Computed values

With HISS, we obtain for the (110) face of Nb2Rh3Zn in P4/mmm, No. 123 (film thickness 8.1 Å) a vacuum work function of 4.56 eV.

With PBEsol+DMFT, we obtain for Hg substituting for Al (site 2 of 2) in D022 VAl3 in I4/mmm (1 in 27) a maximum long-time d-shell magnetic moment in the paramagnetic phase of 0.265 μB and a largest instantaneous d-shell moment m_inst of 1.880 μB.

Calculations on ordered Mo2As2.5P0.5 in Cm, No. 8 with PBEsol yield a near-Fermi-level density of states (DOS, window half-width ≈ 0.4 eV) of 0.435 states/eV per atom and an E_mix (ref. Mo2P3 and Mo2As3, both C2/m) of -6.798 meV/atom.

Calculations on the (100) face of AgIn8 in I4/mmm, No. 139 (film thickness 4.9 Å) with r2SCAN yield a surface energy γ of 0.48 J m⁻².

With TASK, we obtain for P substituting for Se (site 5 of 5) in Zr4SnSe5Te5 in P3m1 (1 in 20) a near-Fermi-level density of states (DOS, window half-width ≈ 0.4 eV) of 0.151 states/eV per atom.

With vdW-DF3-opt1, we obtain for PdTeO3 in C2/m, No. 12 a computed energy band gap of 0.90 eV.

Calculations on the (10-10) face of La3Pt2NiIn3 in P-62m, No. 189 (film thickness 19.7 Å) with LDA yield a vacuum work function of 3.12 eV.

With PBEsol, we obtain for Ag3SeF2 in Immm, No. 71 an a of 3.368 Å, a unit-cell parameter b of 5.154 Å and a lattice constant c of 11.29 Å.

With PBEsol, we obtain for LaYSbO4I in I4/mmm, No. 139 a ΔH_f of -2.65 eV/atom.

With PBEsol, we obtain for the (110) face of Co2NiGa3 in P4/mmm, No. 123 (film thickness 7.9 Å) a vacuum work function of 4.91 eV.

With r²SCAN+SOC, we obtain for the point defect Al_{Mo} in NbMoSi2C4 in P3m1, No. 156 (sublattice concentration 1/4) a near-Fermi-level density of states (DOS, window half-width ≈ 0.4 eV) of 0.399 states/eV per atom.

Calculations on the neutral point defect V_{Co} in Y3CoNi2 in P4/mmm, No. 123 (calculated in a cell of 24 atoms) with r2SCAN (remark: doubtful) yield a spin polarisation of the electronic states near the Fermi level of 0.60 %, a net spin magnetisation per cell of 2.041 μB and a highest spin moment of any atom of 1.343 μB.

Calculations on Pd6InSb in I4/mmm with PBEsol yield a ΔH_f of -0.31 eV/atom.

Calculations on the (100) face of YBO2Se in Cmc21, No. 36 (film thickness 11.2 Å) with r2SCAN yield an electron affinity χ of 2.21 eV.

With PBEsol, we obtain for Zr5Cu2In in I4/mmm, No. 139 a cell volume per atom of 19.1 Å³/atom.

With r²SCAN+D3(BJ), we obtain for a neutral Zr vacancy (site 2 of 3) in Zr3TiAs4 in P3m1 (32-atom cell, from the pure elements) (remark: doubtful) a ΔE_f of 3.18 eV.